Calculated properties

Calculations on the point defect Eu_Sr in SrZn2Al6 [#123] (substituted fraction x = 1/4) with DFT (PBEsol) yield a substitutional energy of -0.41 eV.

Calculations on a neutral S vacancy (next to 3 Mg and 3 Sr) in Sr2MgS3 [P-3m1] (24-atom cell, from the pure elements) with DFT (PBEsol) yield a ΔEf of 4.52 eV.

With r2SCAN meta-GGA, we obtain for KSrSb [#194] a lattice parameter a of 5.831 Å and a unit cell dimension c of 7.192 Å.

Calculations on NaLiMn2Cl6 [#146] with DFT (PBEsol) yield an orbital moment of the most magnetic element of 0.003 μ_B, a NaMnCl3–LiMnCl3 mixing energy (R-3 endmembers as reference) of 4.737 meV/atom, a Poisson's ratio (Hill) of 0.323, a polycrystalline longitudinal sound velocity of 4.243 km/s, a transverse sound velocity vt of the polycrystalline aggregate of 2.168 km/s and a θD^el of 261.3 K.

With DFT (PBEsol), we obtain for the (11-20) surface of ZrTiAs2 [P-3m1] (7.4 Å film) a workfunction of 4.21 eV.

Calculations on Hg2Zn4S2Te3Se [#8] with r2SCAN meta-GGA (remark: doubtful: it includes the strain energy of another functional's geometry) yield a ΔHf of -0.50 eV/atom.

With r2SCAN meta-GGA, we obtain for ScTiIrNi [#216] a D(E) averaged from about 0.2 eV below to about 0.2 eV above EF of 0.797 states/eV per atom and a mean magnitude of the group velocity on the Fermi surface of 3.442 10⁵ m/s.

Calculations on the In3GaAl2N6 (100) surface [#5] (film thickness 5.0 Å) with HSE06 hybrid DFT yield an E_vac − E_CBM of 3.91 eV.

Calculations on the (100) surface of Zr2Zn3 [Fdd2] (6.9 Å film) with HSE06 hybrid DFT yield a calculated bandgap energy of 0.00 eV.

With DFT (PBEsol), we obtain for KMnF6 [R-3m] a magnetization M of 0.25 μ_B/atom.

Calculations on the point defect Sb_V in MoVSe2Te2 [#187] (substituted fraction x = 1/4) with MVS yield a D(E) averaged from about 0.4 eV below to about 0.4 eV above EF of 0.337 states/eV per atom, a spin polarization around the Fermi energy of 13.74 %, a total spin magnetic moment of the cell of 3.57 μ_B and a maximum atom-resolved spin moment of 1.286 μ_B.

With HSE06 hybrid DFT, we obtain for the point defect V_Cd^{×} in CdZn2Se2Te [#156] (24-atom supercell) a calculated largest eigenvalue gap in the neighborhood of the Fermi level of 1.696 eV and a calculated gap between the highest occupied and lowest unoccupied levels of 0.000 eV.